compound & space group & system & expt. & theory & remark & electron band mass [m_e] \\
\hline
InO$_{3}$Sc & R3c & - & - & GGA-PBE & - & 0.40 \\
N$_{8}$SiZr$_{5}$ & I$\bar{4}$ & - & - & LDA & - & 2.68 \\
SbSBr & Pnma & - & - & r2SCAN+D3(BJ) & - & 0.42 \\
Bi$_{2}$Sb$_{2}$Se$_{3}$Te$_{3}$ & R3m & -2% biaxial strain in the (0001) plane & - & PBE+D4 & doubtful: the gap is so narrow that the bands may be inverted & 0.27 \\
SnGeBi4Te8 & - & sheet, +1.2% biaxial strain in its plane & - & GGA-PBEsol & - & 0.10 \\
O$_{6}$Si$_{2}$Zr & C222 & at 4.5 GPa & - & GGA-PBEsol & - & 0.58 \\
O$_{6}$ScSn$_{2}$Ta & Fm$\bar{3}$m & - & - & LAK & - & 0.29 \\
BaNa2S2 & P-3m1 & - & - & LDA & - & 0.28 \\
monoclinic O$_{2}$Zr & - & -4.5% biaxial strain in the (001) plane & - & GLLB-SC & doubtful & 1.99 \\
Al$_{4}$GaO$_{12}$Sc$_{3}$ & R3 & - & - & GGA-PBEsol & - & 0.62 \\
Li$_{2}$NbO$_{6}$Ta & R$\bar{3}$ & at 4 GPa & - & GGA-PBEsol & - & 0.62 \\
Ge$_{3}$HfN$_{8}$Si$_{2}$ & Pm & - & - & GGA-PBE & - & 0.36 \\
Sr3Hf2SnO9 & P4/mmm & at 7.5 GPa & - & GGA-PBE & - & 0.43 \\
HfO$_{9}$Pb$_{3}$Zr$_{2}$ & P3m1 & +3% biaxial strain in the (0001) plane, other dimensions held & - & GGA-PBEsol & - & 0.39 \\
wurtzite CSi & - & -1% uniaxial strain along [0001] & unstrained CSi (phase not stated): electron mass 0.6 m_e & LDA & - & 0.35 \\
Al$_{2}$LaO$_{6}$Y & Imm2 & - & - & GGA-PBE & - & 0.84 \\
CdClHgP & Pmm2 & - & - & PBEsol+D3 & - & 0.17 \\
MgLaLuO4 & I4mm & - & - & GGA-PBEsol & - & 0.54 \\
C$_{6}$Si$_{5}$Sn & Pm & +0.75% biaxial strain in the (001) plane & - & GGA-PBEsol & - & 0.29 \\
ordered Ge$_{2.5}$Si$_{0.5}$N$_{4}$ & Pm & +0.5% uniaxial strain along [010] & - & LDA & - & 0.32 \\
ordered Hf$_{0.5}$Zr$_{0.5}$O$_{2}$ & Pc & - & - & SCAN & - & 1.65 \\
Nb$_{2}$Pd$_{3}$S$_{8}$ & Pbam & on the lattice of Pd3Nb2Se8 & - & r2SCAN+rVV10 & doubtful: a control may not isolate what it is meant to, or may not be quite as described & 0.79 \\
ordered Mg$_{0.5}$Zn$_{0.5}$O & P$\bar{3}$m1 & -2.4% uniaxial strain along [11-20] & - & r2SCAN+D3(BJ)-ATM & - & 0.35 \\
BrClCsIPb & Pmmm & +4.5% shear strain between [010] and [100] & - & GGA-PBE & - & 0.19 \\
ZnGa6SiN8 & P-42m & +2.4% shear strain between [110] and [001] & - & GGA-PBEsol & - & 0.19 \\
Cs2Pb2Cl3Br3 & P-4m2 & - & - & GGA-PBE & - & 0.25 \\
LuO$_{7}$ScSi$_{2}$ & C2 & - & - & r²SCAN & - & 2.22 \\
Hf$_{3}$S$_{6}$Se$_{2}$Zr & Cm & - & - & PBE+D3(BJ) & doubtful & 0.54 \\
OSn & Cmce & - & - & LDA & - & 0.28 \\
ordered Cd$_{0.5}$Zn$_{0.5}$Te & P3m1 & +0.8% biaxial strain in the (0001) plane & - & GGA-PBEsol & - & 0.07 \\
Cd5PbS6 & Cm & on the lattice of Cd5HgS6 & - & GGA-PBE & - & 0.30 \\
KLaO$_{6}$Sn$_{2}$ & Amm2 & -1% biaxial strain in the (010) plane & - & GGA-PBEsol & - & 0.18 \\